crystal	space group	case	theory	result
Cs2SiH2Br4	I4/mmm	gap: G0W0, wavelength: 589, thickness: 500	an independent-particle absorption spectrum (r2SCAN+rVV10, shifted to G0W0's gap)	calculated height of the onset of absorption above the band gap 0.64 eV; refractive index at 589 nm 1.64; birefringence at 589 nm 0.088
YTh₂SiN₅	#130	gap: G0W0, wavelength: 589, thickness: 500	an independent-particle absorption spectrum (r2SCAN, shifted to G0W0's gap)	calculated height of the onset of absorption above the band gap 0.12 eV; refractive index at 589 nm 2.73; birefringence at 589 nm 0.048
ordered Ba₂.₅Sr₀.₅O₅C	#5	gap: HSE06, wavelength: 589, thickness: 500	an independent-particle absorption spectrum (r2SCAN, shifted to HSE06's gap)	calculated height of the onset of absorption above the band gap 0.21 eV; refractive index at 589 nm 1.89; birefringence at 589 nm 0.016
EuB2O3F2	P31m	gap: HSE06, wavelength: 589, thickness: 500	an independent-particle absorption spectrum (r2SCAN, shifted to HSE06's gap)	calculated height of the onset of absorption above the band gap 0.30 eV; spread of the onset of absorption between polarisations 0.03 eV; absorption coefficient at 589 nm 0.00 per μm; limiting solar efficiency of a film 500 nm thick 0.0 %; refractive index at 589 nm 1.67; birefringence at 589 nm 0.008
SrCuSF	P4/nmm	gap: HSE06, wavelength: 589, thickness: 500	an independent-particle absorption spectrum (r2SCAN+rVV10, shifted to HSE06's gap)	calculated height of the onset of absorption above the band gap 0.06 eV; spread of the onset of absorption between polarisations 0.73 eV; absorption coefficient at 589 nm 0.00 per μm; limiting solar efficiency of a film 500 nm thick 4.2 %; refractive index at 589 nm 2.31; birefringence at 589 nm 0.155
CaSc₂O₄	#63	gap: HSE06, wavelength: 589, thickness: 500	an independent-particle absorption spectrum (r2SCAN, shifted to HSE06's gap)	calculated height of the onset of absorption above the band gap 0.55 eV; refractive index at 589 nm 2.01; birefringence at 589 nm 0.043
Ni2P2O7	P-31m	gap: HSE06, wavelength: 589, thickness: 500	an independent-particle absorption spectrum (r2SCAN+U, shifted to HSE06's gap)	calculated height of the onset of absorption above the band gap 0.05 eV; spread of the onset of absorption between polarisations 0.14 eV; absorption coefficient at 589 nm 0.00 per μm; limiting solar efficiency of a film 500 nm thick 0.0 %; refractive index at 589 nm 1.69; birefringence at 589 nm 0.038
Sr₂AsI	#166	gap: own, wavelength: 450, thickness: 500	r2SCAN	calculated height of the onset of absorption above the band gap 0.14 eV; calculated Kane energy of the transition across the least direct gap 0.73 eV; refractive index at 450 nm 2.87; birefringence at 450 nm 0.044
LiYP₂Se₆	#146	gap: HSE06, wavelength: 589, thickness: 500	an independent-particle absorption spectrum (r2SCAN+D4, shifted to HSE06's gap)	calculated height of the onset of absorption above the band gap 0.11 eV; spread of the onset of absorption between polarisations 0.07 eV; absorption coefficient at 589 nm 0.00 per μm; limiting solar efficiency of a film 500 nm thick 7.7 %
TlCaI₃	#63	gap: HSE06, wavelength: 589, thickness: 500	an independent-particle absorption spectrum (r2SCAN+rVV10, shifted to HSE06's gap)	calculated height of the onset of absorption above the band gap 0.29 eV; spread of the onset of absorption between polarisations 0.19 eV; absorption coefficient at 589 nm 0.00 per μm; limiting solar efficiency of a film 500 nm thick 0.0 %; refractive index at 589 nm 2.23; birefringence at 589 nm 0.025
Mg2ZnP2	P-3m1	gap: HSE06, wavelength: 589, thickness: 500	an independent-particle absorption spectrum (r2SCAN, shifted to HSE06's gap)	calculated height of the onset of absorption above the band gap 1.10 eV; spread of the onset of absorption between polarisations 0.01 eV; absorption coefficient at 589 nm 0.00 per μm; limiting solar efficiency of a film 500 nm thick 6.3 %
CsNa₂BP₂	#139	gap: HSE06, wavelength: 589, thickness: 500	an independent-particle absorption spectrum (r2SCAN, shifted to HSE06's gap)	calculated height of the onset of absorption above the band gap 0.23 eV; spread of the onset of absorption between polarisations 0.16 eV; absorption coefficient at 589 nm 0.00 per μm; limiting solar efficiency of a film 500 nm thick 5.2 %; refractive index at 589 nm 2.45; birefringence at 589 nm 0.991